Calculated properties

rev-vdW-DF2//r2SCAN+rVV10 gives the reaction H* + H* → H2(g) (recombinative desorption) at the two atoms of one dimer (Si-H and Si-H) on hydrogen-passivated silicon (001) 2×1 surface at +1.5% strain parallel to the surface (lateral cell area of 2.44 nm²) (remark: not checked against measurements) a reaction energy ΔE_r to the isolated products of 1.96 eV, a surface reaction energy excluding product desorption of 1.91 eV and a desorption energy of the gas-phase product of 0.05 eV.

rev-vdW-DF2 gives CHCCHCH(C)O* → CHCCH* + CCHO* on Mo(111) (remark: not checked against measurements) a reaction energy relative to isolated adsorbed species, without coadsorbate interactions of -0.77 eV.

optB88-vdW//rev-vdW-DF2 gives the Co(CO)(NO)* fragmentation step giving Co(NO)* + CO* on a CoSi(100) slab with an Co/Si mixed termination (remark: this method puts whole depositions too far uphill) a reaction energy relative to isolated adsorbed species, without coadsorbate interactions of 0.12 eV.

r2SCAN+rVV10//rev-vdW-DF2 predicts that the reaction cyclo[CH2CH2CH2CH2CH2CH2]* → cyclo[CH2CH2CH2CH2CH2CH]* + H* on Rh(211) (remark: not checked against measurements; the slab's lower magnetic state isn't used) has a reaction energy relative to isolated adsorbed species, without coadsorbate interactions of -0.30 eV.

r2SCAN+rVV10//rev-vdW-DF2 predicts that the reaction SiN(CH3)2* + H* → HN(CH3)2* + Si* on Si-terminated NbSi2(10-12) (remark: not checked against measurements) has a reaction energy relative to isolated adsorbed species, without coadsorbate interactions of 0.51 eV.

r2SCAN+rVV10 predicts that the etch step (*O)3Si(CH3) + HF(g) + NH3(g) → (*O)2SiF(CH3) + *OH + NH3(g) (HF breaking the Si-O back bond, with NH3 as the proton's relay) on amorphous SiO2 with 4.1 Si-CH3 per nm² (at the Si that starts bonded to O at 1.62, O at 1.64, O at 1.67 and C at 1.85 Å, whose 1.62 Å bond breaks, 1.45 nm² cell) (remark: not checked against measurements; may include the release of crowding strain; one patch of a glass that a learned potential made; one site of one small amorphous model) has a ΔE_rxn with reactants and products at infinite separation of -0.21 eV and a final-state energy relative to the separated reactants (products still adsorbed) of -0.76 eV.

optB88-vdW//rev-vdW-DF2 predicts that the reaction Ru(CO)2* → Ru(CO)* + CO* on Ru(0001) (remark: this method puts whole depositions too far uphill) has a reaction energy relative to isolated adsorbed species, without coadsorbate interactions of 0.07 eV.

r2SCAN+rVV10 gives the reaction O-H* + Hf(NMe2)4 → O-Hf(NMe2)3* + HNMe2 (first ligand exchange) on TiN(111), with a full layer of O in the places of the next N, and H on one O in three (lateral cell area of 0.93 nm²) (remark: not checked against measurements) an energy of reaction from isolated reactants to isolated products, at the best site identified of -1.83 eV.

optB88-vdW//rev-vdW-DF2 gives Al(CH3)Cl_ads → Al(CH3)_ads + Cl_ads on aluminum-terminated RuAl(100) (remark: this method puts whole depositions too far uphill) a reaction energy relative to isolated adsorbed species, without coadsorbate interactions of 0.49 eV.

RPBE//rev-vdW-DF2 gives the AlH(CH2CHCH2)* fragmentation step giving AlH* + CH2CHCH2* on a CoAl(110) slab with an Al/Co mixed termination (remark: this method puts whole depositions too far uphill) a reaction energy relative to isolated adsorbed species, without coadsorbate interactions of -0.18 eV.

RPBE//rev-vdW-DF2 predicts that the transfer of one hydrogen atom from adsorbed CH3C(CH2)CH3 to the Mo/N-terminated β-Mo2N(001) surface to leave adsorbed CH3C(CH)CH3 (remark: not checked against measurements) has a reaction energy relative to isolated adsorbed species, without coadsorbate interactions of 0.09 eV.

ωB97M-V//r2SCAN+rVV10 predicts that the reaction MeSH → SMe* + H* (by S-H scission; MeSH = methanethiol) on amorphous Al2O3 with 7.2 OH per nm² (1.11 nm² cell) (remark: not checked against measurements; one patch of a glass that a learned potential made; the slab has a lower form) has a reaction energy to the adsorbed products, relative to the separated reactants of -0.39 eV.

r2SCAN on r2SCAN+rVV10 geometries predicts that the reaction Ga-O + H2 → Ga-H + H-O of one molecule with one Ga-O bond in non-crystalline InGaZnO4 (at one 1.89 Å bond chosen for a low-energy saddle point, where the Ga under attack has 5 O neighbours and the leaving O has 2 Ga and 1 Zn, its other bonds lying at 96° and 149° to this one) (remark: the same calculation in r2SCAN+rVV10 missed its lab check on reaction energies; a learned potential made the glass; other bonds change too; the search is unsure in glasses with a metal; reducing the cations instead may be far more favourable; the attacked bond doesn't fully break) has a reaction energy relative to the gas-phase molecule and the pristine glass (negative = exothermic) of 0.08 eV.

optB88-vdW//rev-vdW-DF2 gives the reaction Ir(acac)* + O* → Ir(CH3C(O)CC(CH3)O)* + OH* on Ir(111) (acac: acetylacetonate) (remark: this method puts whole depositions too far uphill) a reaction energy relative to isolated adsorbed species, without coadsorbate interactions of 0.15 eV.

rev-vdW-DF2//r2SCAN+rVV10 predicts that the reaction Ru(PhEt)(Et-chd·H)* + H2 → Ru(Et-chd·H)(H2)* + PhEt on Cu2O(100) with 5.6 bridging OH per nm² (a model of copper's native oxide), carrying the product of O-H* + Ru(PhEt)(Et-chd) → O-Ru(PhEt)(Et-chd·H)* (1.43 nm² cell) (remark: not checked against measurements) has a reaction energy between isolated reactants and isolated products of 0.70 eV.

r2SCAN+rVV10//rev-vdW-DF2 predicts that the surface reaction COH_ads → CO_ads + H_ads on CoSi2(110), Co/Si termination (remark: not checked against measurements) has a reaction energy relative to isolated adsorbed species, without coadsorbate interactions of -1.28 eV.

rev-vdW-DF2 predicts that the reaction CH3C(CH)N* → CH3C(C)N* + H* on Co(0001) (remark: not checked against measurements) has a reaction energy relative to isolated adsorbed species, without coadsorbate interactions of 0.05 eV.

r2SCAN+rVV10 gives the reaction [C2H3O2]* + Hf(NMe2)4 → NMe2* + [C2H3O2]Hf(NMe2)3* (Hf(NMe2)4 = tetrakis(dimethylamido)hafnium) at a full inhibitor layer of acetic acid (bound by AcOH + OH* → C2H3O2* + H2O; 4.1 per nm²) on amorphous MoO3 with 4.1 OH/nm² (model of the native oxide on Mo) (slab cell with a surface area of 1.46 nm²) (remark: not checked against measurements; a structure isn't fully relaxed; one patch of a glass that a learned potential made; the reference layer relaxed to a lower form) a reaction energy to the adsorbed products, relative to the separated reactants of -1.36 eV.

r2SCAN on r2SCAN+rVV10 geometries gives the reaction Si-O + NH3 → Si-NH2 + H-O of one molecule with one Si-O bond in non-crystalline Si2N2O (representative scissile bond of 1.61 Å, attacked Si center bearing 1 O and 3 N, departing O 2-fold coordinated by Si with a bond angle of 163°) (remark: the same calculation in r2SCAN+rVV10 missed its lab check on reaction energies; a learned potential made the glass; other bonds change too) a reaction energy relative to the gas-phase molecule and the pristine glass (negative = exothermic) of 1.35 eV.

rev-vdW-DF2 gives the reaction Ta(CH3)2* → Ta(CH2)(CH3)* + H* on Al-terminated Al3Ta(110) (remark: this method puts whole depositions too far uphill) a reaction energy relative to isolated adsorbed species, without coadsorbate interactions of 0.33 eV.

r2SCAN+rVV10 predicts that the reaction Si-CH3 + NH3 → Si-NH2 + CH4 of one molecule with one Si-CH3 bond in OSG (SiCOH) with one methyl group per Si atom (modeled as Si22C22O33H66) (one bond selected for low E_TS, r = 1.84 Å, θ(Si–C–X) = 110°/111°/113°, nearest neighbors of attacked Si: 3 O and 1 C, of leaving C: 3 H and 1 Si) (remark: this method missed its lab check on reaction energies; the glass is a bond-switching model) has a ΔE_rxn (vs. free molecule + empty glass, by-product removed to the gas phase, negative = favourable) of -0.73 eV.

r2SCAN+rVV10 predicts that the reaction MoCl5 → MoCl4* + Cl* at a full inhibitor layer of aniline (bound by aniline + OH* → C6H6N* + H2O; 3.9 per nm²) on amorphous Ta2O5 surface bearing 4.7 OH groups per nm² (slab cell with a surface area of 1.27 nm²) (remark: not checked against measurements; one patch of a glass that a learned potential made; other bonds change too; the slab has a lower form) has a reaction energy to the adsorbed products, relative to the separated reactants of 0.34 eV.

r2SCAN+rVV10 gives the etch step *WO2 + *O → WO3(g) (the W is an adatom, and takes O from the terrace) on W(110) with 0.9 O/nm² on the terrace (A = 1.13 nm² per surface cell) (remark: not checked against measurements) an overall reaction energy to the desorbed products of 7.45 eV, a reaction energy excluding product desorption of 0.90 eV, a desorption energy of the volatile product of 6.55 eV, an energy change to the adsorbed product in its lowest-energy binding mode found of 0.82 eV and a product desorption energy, starting from its lowest-energy adsorption mode found of 6.63 eV.

rev-vdW-DF2 on r2SCAN+rVV10 geometries gives the reaction Si-N + HF → Si-F + H-N of one molecule with one Si-N bond in silicon-rich hydrogenated amorphous silicon nitride (SiN:H) with 13% H (modelled as Si52N56H16) (lowest found in a search over such bonds) (remark: the same calculation in r2SCAN+rVV10 missed its lab check on reaction energies; the glass is a bond-switching model) a reaction energy relative to the gas-phase molecule and the pristine glass (negative = exothermic) of -1.53 eV.

r2SCAN+rVV10//rev-vdW-DF2 predicts that the reaction SiOC(CH3)(CHC(CH3)(O))* → acac* + Si* on Cu(111) (acac: acetylacetonate) (remark: not checked against measurements) has a reaction energy relative to isolated adsorbed species, without coadsorbate interactions of 0.42 eV.

RPBE//rev-vdW-DF2 predicts that the surface reaction CH3CCH_ads → CH3CC_ads + H_ads on RhAl(110), Al/Rh termination (remark: not checked against measurements) has a reaction energy relative to isolated adsorbed species, without coadsorbate interactions of 0.51 eV.

r2SCAN+rVV10//rev-vdW-DF2 gives the reaction (Cp)* → cyclo[CCHCHCHCH]* + H* on Ni/Si-terminated NiSi(010) (axes b < a < c) (remark: not checked against measurements) a reaction energy relative to isolated adsorbed species, without coadsorbate interactions of 0.28 eV.

r2SCAN+rVV10 gives the etch step *PtCl2 + *Cl → PtCl3(g) (the Pt is an adatom, and takes Cl from the terrace) on Pt(111) with 5.6 Cl/nm² on the terrace (A = 1.07 nm² per surface cell) (remark: not checked against measurements; its electronic state is in doubt; the open-shell product is less sure) an overall reaction energy to the desorbed products of 4.00 eV, a desorption energy of the volatile product of 4.02 eV and a product desorption energy, starting from its lowest-energy adsorption mode found of 4.23 eV.

rev-vdW-DF2 gives the CH3C(C)CH3* → CH3C(C)CH2* + H* step on the Al-terminated γ-TiAl(110) slab (remark: not checked against measurements) a reaction energy relative to isolated adsorbed species, without coadsorbate interactions of -0.12 eV.

rev-vdW-DF2//r2SCAN+rVV10 predicts that the reaction MoOF4 → MoF4* + O* (with further changes of bonds) on bare C54-phase TiSi2(001) (slab cell with a surface area of 1.57 nm²) (remark: not checked against measurements; a structure isn't fully relaxed; other bonds change too; the slab has a lower form) has a reaction energy to the adsorbed products, relative to the separated reactants of -4.33 eV.

ωB97M-V//r2SCAN+rVV10 gives the ligand transfer F* + CCl4 → Cl* + CFCl3, which hands Cl to a top Zn atom (originally bonded to 4 F and 1 O) on fluorinated wurtzite ZnO(10-10) with 11.9 F/nm² (A = 1.34 nm² per surface cell) (remark: not checked against measurements; the surface is metastable, as it has a lower form) an overall reaction energy for the lowest-energy surface structure found, separated reactants to separated products of -0.79 eV.

HSE06-D3(BJ)//r2SCAN+rVV10 gives the reaction H* + H* → H2(g) (recombinative desorption) at two top atoms that surface each other across a trough (Ga-H and As-H) on otherwise clean GaAs(110) surface (lateral cell area of 1.35 nm²) (remark: not checked against measurements) a reaction energy ΔE_r to the isolated products of -0.18 eV, a surface reaction energy excluding product desorption of -0.29 eV and a desorption energy of the gas-phase product of 0.11 eV.